Compound  Space group  System  Method  Result
rhombohedral Ag2Ba2Te3  R-3m  -  r2SCAN+rVV10  largest principal effective mass of holes 0.82 mₑ; energy separation between the highest and second-highest valence bands at the VBM k-point 0.00 eV; minimum CB to CB+1 separation ΔE_min around the CBM 0.70 eV; minimum energy spacing between the highest and second-highest valence bands near the band edge 0.00 eV; splitting between the spin-up and spin-down conduction band minima 0.00 eV; magnitude of the exchange splitting of the valence band edge 0.00 eV
orthorhombic ordered Na0.2Li0.8I  Cmc21  -  r2SCAN+rVV10  calculated direct band gap 4.74 eV
hexagonal CdPb3O4  P63/m  -  hybrid DFT (HSE06)  calculated band gap 3.43 eV
tetragonal Pb3InAu2  P-4m2  -  isotropic Eliashberg theory in r2SCAN  isotropic Eliashberg Tc (r2SCAN) 2.4 K
rhombohedral GaH6P3O6  R-3  -  DFT (r2SCAN)  average volume per atom 10.8 Å³ per atom
ThAg2As2  P-3m1  -  DFT (r2SCAN)  heat of formation -0.71 eV atom⁻¹
monoclinic Hg4Mg6Sr5P10  C2/m  -  DFT (r2SCAN)  average electron effective mass 0.34 mₑ
B2 RuNb  -  -  DFT (r2SCAN)  heat of formation -0.21 eV atom⁻¹
tetragonal Y4SiAs2Br  I4/mmm  -  anisotropic Eliashberg theory in PBEsol  anisotropic Eliashberg Tc 0.0 K
hexagonal ZrLiSb  P63/mmc  -  DFT (r2SCAN)  magnetic moment 0.30 μB per atom
cubic ordered Ba0.875Ca0.125  Im-3m  -  DFT (r2SCAN)  magnetic moment 0.00 μB per atom
tetragonal Os2Pa  I-42d  -  DFT (r2SCAN)  magnetic moment 0.00 μB per atom
trigonal AlSrSiH  P3m1  -  DFT (r2SCAN)  heat of formation -0.53 eV atom⁻¹
hexagonal Cu3Zr4  P6/mmm  -  DFT (PBE)  average volume per atom 18.0 Å³ per atom
cubic Nb3ScC4  Pm-3m  -  r2SCAN, from the Fermi surface  direction-averaged plasma frequency 5.77 eV
cubic Th3GaSe3  Pm-3m  -  phonons alone in r2SCAN, at 300 K  mean free path of conduction electrons at 300 K with the r2SCAN meta-GGA 14.0 nm
NeTe2  Pmmm  -  optB86b-vdW  average volume per atom 32.7 Å³ per atom
hexagonal TlSc2C  P63/mmc  -  DFT (PBEsol)  ω_log 11.7 meV; λ × mean-squared phonon energy 125 meV²
tetragonal ThGeTe  I4/mmm  -  r2SCAN+rVV10  heat of formation -1.15 eV atom⁻¹
monoclinic Bi2O3  C2/m  -  DFT (r2SCAN)  high-frequency dielectric constant 6.59; lowest optical phonon frequency -110 cm-1; top of the phonon spectrum at Γ with the LO–TO correction applied 566 cm-1
orthorhombic WNbKO6  Ima2  -  hybrid DFT (HSE06)  heat of formation -2.43 eV atom⁻¹
monoclinic RbCsP2H4  Pm  element: Rb  PBEsol, harmonic  lowest optical phonon frequency at Γ (PBEsol, negative if imaginary) 31 cm-1; highest Γ-point phonon frequency without LO-TO splitting (PBEsol) 2260 cm-1; lowest phonon frequency at cell-doubling q-points (PBEsol, negative if imaginary) 18 cm-1; GGA-PBEsol frequency of the leading phonon instability (negative, 0 if absent) 0 cm-1; maximum lattice vibrational frequency at the PBEsol level 2264 cm-1; mean vibrational frequency calculated with the PBEsol functional 564 cm-1
tetragonal Be4Ir4LaCa  P4/mmm  -  r2SCAN+rVV10  magnetic moment 0.00 μB per atom
rhombohedral Al7Cu2Ca3  R-3m  -  DFT (r2SCAN)  frequency of the highest optical mode at q = 0 neglecting LO–TO splitting 382 cm-1; lowest optical phonon frequency 86 cm-1; frequency of Ca vibrating in phase with its periodic images 180 cm-1